First-principles data

When DyP5 (P21/m, No. 11) is calculated with r2SCAN meta-GGA, the electrons per atom (filled shells, Dy 5d) is 1.9, the band centre from the valence band top (filled shells, Dy 5d) is -2.86 eV, the electrons per atom (filled shells, P 3p) is 3.5 and the band centre from the valence band top (filled shells, P 3p) is -3.85 eV.

We ran r2SCAN meta-GGA on LaMg2Au2Ge2 (R-3m) and found that its electrons per atom (filled shells, La 5d) is 2.2, its band centre from the Fermi level (filled shells, La 5d) is -2.70 eV, its electrons per atom (filled shells, La 4f) is 0.2, its band centre from the Fermi level (filled shells, La 4f) is -1.74 eV, its electrons per atom (filled shells, Au 5d) is 9.7 and its band centre from the Fermi level (filled shells, Au 5d) is -5.43 eV.

When C8H6F3IO6S (P-1, No. 2) is calculated with r²SCAN+rVV10, the electrons per atom (filled shells, C 2p) is 2.5, the band centre from the valence band top (filled shells, C 2p) is -4.66 eV, the electrons per atom (filled shells, H 1s) is 0.6, the band centre from the valence band top (filled shells, H 1s) is -5.64 eV, the electrons per atom (filled shells, O 2p) is 4.8 and the band centre from the valence band top (filled shells, O 2p) is -3.36 eV.

When LiAgTcF6 (P-31c, No. 163) is calculated with r2SCAN meta-GGA, the electrons per atom (filled shells, Ag 4d) is 9.9, the band centre from the valence band top (filled shells, Ag 4d) is -0.79 eV, the electrons per atom (filled shells, Tc 4d) is 4.5, the band centre from the valence band top (filled shells, Tc 4d) is -3.61 eV, the electrons per atom (filled shells, F 2p) is 5.6 and the band centre from the valence band top (filled shells, F 2p) is -4.58 eV.

We ran r2SCAN meta-GGA on LiCuZn6 (Pmm2, No. 25) and found that its electrons per atom (filled shells, Cu 3d) is 9.8, its band centre from the Fermi level (filled shells, Cu 3d) is -3.42 eV, its electrons per atom (filled shells, Zn 3d) is 10 and its band centre from the Fermi level (filled shells, Zn 3d) is -7.79 eV.

When Ca3Ce2PuN6 (C2/m, No. 12) is calculated with r2SCAN meta-GGA, the electrons per atom (filled shells, Ce 5d) is 1.7, the band centre from the valence band top (filled shells, Ce 5d) is -2.47 eV, the electrons per atom (filled shells, Ce 4f) is 0.9, the band centre from the valence band top (filled shells, Ce 4f) is -1.41 eV, the electrons per atom (filled shells, Pu 6d) is 1.7 and the band centre from the valence band top (filled shells, Pu 6d) is -2.53 eV.

We ran r2SCAN meta-GGA on ScCuIn (P-6m2, No. 187) and found that its electrons per atom (filled shells, In 5p) is 2.8 and its band centre from the Fermi level (filled shells, In 5p) is -2.56 eV.

We ran r2SCAN meta-GGA on K2CeCdO4 (P2/m) and found that its electrons per atom (filled shells, K 3p) is 6.0, its band centre from the valence band top (filled shells, K 3p) is -12.41 eV, its electrons per atom (filled shells, Ce 5d) is 1.5, its band centre from the valence band top (filled shells, Ce 5d) is -2.32 eV, its electrons per atom (filled shells, Ce 4f) is 0.9 and its band centre from the valence band top (filled shells, Ce 4f) is -0.92 eV.

When RbSO3F (Pnma, No. 62) is calculated with r2SCAN meta-GGA, the electrons per atom (filled shells, Rb 4p) is 6.0, the band centre from the valence band top (filled shells, Rb 4p) is -7.84 eV, the electrons per atom (filled shells, S 3p) is 1.3, the band centre from the valence band top (filled shells, S 3p) is -5.86 eV, the electrons per atom (filled shells, O 2p) is 4.9 and the band centre from the valence band top (filled shells, O 2p) is -2.49 eV.

When YAuSi3 (P2/m, No. 10) is calculated with r2SCAN meta-GGA, the electrons per atom (filled shells, Y 4d) is 2.2, the band centre from the Fermi level (filled shells, Y 4d) is -3.03 eV, the electrons per atom (filled shells, Au 5d) is 9.5, the band centre from the Fermi level (filled shells, Au 5d) is -6.25 eV, the electrons per atom (filled shells, Si 3p) is 2.9 and the band centre from the Fermi level (filled shells, Si 3p) is -4.18 eV.

We ran r2SCAN meta-GGA on Ca3Ga2Si4 (C2/m, No. 12) and found that its electrons per atom (filled shells, Ga 4s) is 1.1, its band centre from the Fermi level (filled shells, Ga 4s) is -8.06 eV, its electrons per atom (filled shells, Ga 4p) is 2.7, its band centre from the Fermi level (filled shells, Ga 4p) is -3.68 eV, its electrons per atom (filled shells, Si 3p) is 3.3 and its band centre from the Fermi level (filled shells, Si 3p) is -3.82 eV.

We ran r2SCAN meta-GGA on InAm2NbO7 (Imma, No. 74) and found that its electrons per atom (filled shells, In 5s) is 0.5, its band centre from the valence band top (filled shells, In 5s) is -6.59 eV, its electrons per atom (filled shells, In 5p) is 0.7, its band centre from the valence band top (filled shells, In 5p) is -5.11 eV, its electrons per atom (filled shells, Am 6d) is 1.1 and its band centre from the valence band top (filled shells, Am 6d) is -4.92 eV.

We ran r2SCAN meta-GGA on Ir2CoGa (P4/mmm, No. 123) and found that its electrons per atom (filled shells, Ga 4p) is 2.3 and its band centre from the Fermi level (filled shells, Ga 4p) is -5.17 eV.

When Rb2TlSbCl6 (P21/c, No. 14) is calculated with r²SCAN+rVV10, the electrons per atom (filled shells, Rb 4p) is 6.0, the band centre from the valence band top (filled shells, Rb 4p) is -10.32 eV, the electrons per atom (filled shells, Tl 6s) is 1.9, the band centre from the valence band top (filled shells, Tl 6s) is -4.08 eV, the electrons per atom (filled shells, Tl 6p) is 0.8 and the electrons per atom (filled shells, Sb 5s) is 1.9.

When YPd5Ge (P4/mmm) is calculated with r2SCAN meta-GGA, the electrons per atom (filled shells, Y 4d) is 2.0, the band centre from the Fermi level (filled shells, Y 4d) is -2.84 eV, the electrons per atom (filled shells, Pd 4d) is 9.3, the band centre from the Fermi level (filled shells, Pd 4d) is -3.00 eV, the electrons per atom (filled shells, Ge 4s) is 1.4 and the band centre from the Fermi level (filled shells, Ge 4s) is -9.52 eV.

We ran r2SCAN meta-GGA on Mg4TiPd5 (P4/mmm, No. 123) and found that its electrons per atom (filled shells, Ti 3d) is 2.8, its band centre from the Fermi level (filled shells, Ti 3d) is -2.02 eV, its electrons per atom (filled shells, Pd 4d) is 9.5 and its band centre from the Fermi level (filled shells, Pd 4d) is -3.48 eV.

When Rb2PbHfTe4 (P2/m, No. 10) is calculated with r²SCAN+rVV10, the electrons per atom (filled shells, Rb 4p) is 6.0, the band centre from the valence band top (filled shells, Rb 4p) is -11.81 eV, the electrons per atom (filled shells, Pb 6s) is 1.9, the band centre from the valence band top (filled shells, Pb 6s) is -7.40 eV, the electrons per atom (filled shells, Pb 6p) is 1.8 and the electrons per atom (filled shells, Hf 5d) is 2.6.

When C16H15 (P-1, No. 2) is calculated with r²SCAN+rVV10, the electrons per atom (filled shells, C 2p) is 3.1, the band centre from the valence band top (filled shells, C 2p) is -6.14 eV, the electrons per atom (filled shells, H 1s) is 0.7 and the band centre from the valence band top (filled shells, H 1s) is -6.23 eV.

We ran r²SCAN+rVV10 on Ba2RuRhSi2 (P-4m2) and found that its electrons per atom (filled shells, Si 3p) is 3.1 and its band centre from the Fermi level (filled shells, Si 3p) is -2.90 eV.

When LaPtIn6 (P4/mmm, No. 123) is calculated with r2SCAN meta-GGA, the electrons per atom (filled shells, In 5s) is 1.0, the band centre from the Fermi level (filled shells, In 5s) is -6.25 eV, the electrons per atom (filled shells, In 5p) is 2.1 and the band centre from the Fermi level (filled shells, In 5p) is -3.49 eV.

When AgInMo2O8 (C2, No. 5) is calculated with r2SCAN meta-GGA, the electrons per atom (filled shells, Mo 4d) is 3.4, the band centre from the Fermi level (filled shells, Mo 4d) is -6.12 eV, the electrons per atom (filled shells, O 2p) is 4.8 and the band centre from the Fermi level (filled shells, O 2p) is -4.56 eV.

When Eu2Be2GeO7 (P-421m, No. 113) is calculated with r2SCAN meta-GGA, the electrons per atom (filled shells, Eu 5d) is 1.1, the band centre from the valence band top (filled shells, Eu 5d) is -2.52 eV, the electrons per atom (filled shells, Eu 4f) is 6.2, the band centre from the valence band top (filled shells, Eu 4f) is -0.76 eV, the electrons per atom (filled shells, Ge 4s) is 0.5 and the band centre from the valence band top (filled shells, Ge 4s) is -7.36 eV.

We ran r2SCAN meta-GGA on Ca2IrO4 (P-62m, No. 189) and found that its electrons per atom (filled shells, Ir 5d) is 6.8, its band centre from the Fermi level (filled shells, Ir 5d) is -3.60 eV, its electrons per atom (filled shells, O 2p) is 5.1 and its band centre from the Fermi level (filled shells, O 2p) is -4.03 eV.

When AgAu2AlTe4 (I-42m, No. 121) is calculated with r²SCAN+rVV10, the electrons per atom (filled shells, Ag 4d) is 9.8, the band centre from the Fermi level (filled shells, Ag 4d) is -4.27 eV, the electrons per atom (filled shells, Au 5d) is 9.7, the band centre from the Fermi level (filled shells, Au 5d) is -4.14 eV, the electrons per atom (filled shells, Al 3p) is 1.9 and the electrons per atom (filled shells, Te 5s) is 1.8.